Simulation summary

At the r2SCAN+rVV10 level, AlN(10-10)/CsBr(100) shows a work of separation of 0.55 J/m², a shortest distance across of 2.42 Å and an interface dipole of 1.67 eV.
At the r2SCAN+rVV10 level, BiOF(001)/MgO(100) shows a work of separation of 0.62 J/m², a shortest distance across of 2.10 Å and an interface dipole of 0.09 eV.
At the r2SCAN+rVV10 level, Cmcm AgCuS(100) on I41/amd BaCu2O2(112) shows a work of separation of 1.25 J/m², a shortest distance across of 1.81 Å and an interface dipole of 1.02 eV.
According to r2SCAN+rVV10 with HSE06 band edges, the Y(0001)/ML phosphorene contact (remark: the sheet didn't stay whole; this method failed a lab check: a barrier's change between two contacts, against spectra) has an electron barrier of 0.744 eV and a hole barrier of 0.773 eV.
According to r2SCAN+rVV10, monolayer ZrSe3 on ZrC(100) (remark: the sheet didn't stay whole) has a unrelaxed work of separation of 0.966 J/m², a spacing of 3.004 Å, a work function of the contact of 4.145 eV and a change of vacuum level on adding the sheet of 1.160 eV.
At the HSE06 with spin–orbit coupling level, the Ga0.5625In0.4375As–Al0.625In0.375As heterointerface on AlP0.6875Sb0.3125(001) shows an electron barrier from the first layer into the second of 0.633 eV, a hole barrier from the first layer into the second of 0.358 eV, a calculated first layer's gap of 0.774 eV and a calculated second layer's gap of 1.765 eV.
At the r2SCAN+rVV10 with HSE06 band edges level, Bi2GeTe4(0001) on top of hexagonal Si3N4(10-10) shows a valence offset (film less substrate) of 1.31 eV.
According to r2SCAN with HSE06 band edges, the BAs(001)–VIr3 interface (remark: this method failed its lab check) has an electron barrier of 1.28 eV and a hole barrier of 0.48 eV.